DFT results

According to vdW-DF, a neutral Te-on-Sc antisite defect (TeSc) in a sheet of ScGeSbTe$_{4}$ (28-atom cell, μ$_{i}$ = μ$_{i}$(pure element)) (remark: doubtful: it includes the strain energy of another functional's geometry) has a formation energy of 3.36 eV.

According to MACE-MPA-0 (machine-learned potential), a neutral Ge-on-Si antisite defect (GeSi) in rhombohedral Mg$_{2}$GeSiO$_{6}$ (R3, #146) (40-atom cell, μ$_{i}$ = μ$_{i}$(pure element)) has a formation energy of 2.94 eV.

At the PET-OMat-S (machine-learned potential) level, a neutral Li interstitial (Li$_{\mathrm{i}}$) in zincblende germanium carbide (54-atom supercell, C-rich conditions) shows a formation energy of 0.71 eV.

According to DFT-r2SCAN, a neutral P-on-As antisite defect (PAs) (site 3 of 3) in triclinic Be$_{4}$Ca$_{2}$As$_{3}$P (P1, #1) (50-atom cell, μ$_{i}$ = μ$_{i}$(pure element)) has a formation energy of -0.22 eV.

At the DFT-PBE level, a neutral Nb vacancy (next to 6 Te) in NbSeTe (P-6m2) (24-atom cell, from the pure elements) (remark: doubtful: it includes the strain energy of another functional's geometry) shows a formation energy of 1.93 eV.

According to SevenNet-0+D3(BJ) (machine-learned potential), a neutral Sn-on-Ge antisite defect (SnGe) (next to 3 Si and 1 Sn) in tetragonal SnSi$_{7}$Ge$_{8}$ (I-4m2, #119) (32-atom cell, μ$_{i}$ = μ$_{i}$(pure element)) has a formation energy of 0.51 eV.

According to DFT-PBEsol, neutral interstitial Pt (Pt$_{\mathrm{i}}$) in trigonal Al$_{3}$Pt$_{2}$ (P-3m1, #164) (30-atom supercell, Al-rich conditions) has a formation energy of 2.13 eV.

At the DFT (LDA) level, a neutral Sn vacancy (VSn) (site 5 of 5) in trigonal Sn$_{5}$Si (P-3m1, #164) (36-atom supercell, Sn-rich conditions) (remark: doubtful: it includes the strain energy of another functional's geometry) shows a formation energy of 1.66 eV.

At the DFT-PBE level, a neutral N vacancy (VN) in rocksalt hafnium(III) nitride (32-atom supercell, N-rich conditions) shows a formation energy of 2.90 eV.

At the DFT (LDA) level, a neutral Se vacancy (VSe) in rhombohedral In$_{2}$SeS (R3m, #160) (28-atom cell, μ$_{i}$ = μ$_{i}$(pure element)) (remark: doubtful: it includes the strain energy of another functional's geometry) shows a formation energy of 2.19 eV.

According to DFT-PBEsol, a neutral Ge vacancy (VGe) (site 2 of 4) in monoclinic Sn$_{3}$Ge$_{2}$ (Cm, #8) (30-atom supercell, Ge-rich conditions) has a formation energy of 1.30 eV.

According to PET-MAD-S 1.6 (machine-learned potential), a neutral W vacancy (VW) in hexagonal tungsten mononitride (P6$_{3}$mc, #186) (36-atom supercell, W-rich conditions) has a formation energy of 1.08 eV.

According to DFT-PBE, a neutral Pt vacancy (VPt) (next to 8 Pt and 4 Ru) in tetragonal Pt$_{4}$Ru (I4/mmm, #139) (25-atom supercell, Pt-rich conditions) has a formation energy of 1.54 eV.

According to DFT-r2SCAN, a neutral Sc vacancy in rock-salt ScC (Fm-3m) (54-atom cell, Sc-rich) has a formation energy of 8.14 eV.

At the DFT-PBEsol level, a neutral Cr vacancy (VCr) (6-fold site) in a sheet of AlCr$_{3}$O$_{4}$Cl$_{4}$ (24-atom cell, μ$_{i}$ = μ$_{i}$(pure element)) shows a formation energy of 3.75 eV.

At the DFT (LDA) level, a neutral C vacancy (VC) in orthorhombic CSi$_{7}$ (Amm2, #38) (32-atom supercell, C-rich conditions) (remark: doubtful: it includes the strain energy of another functional's geometry) shows a formation energy of 0.82 eV.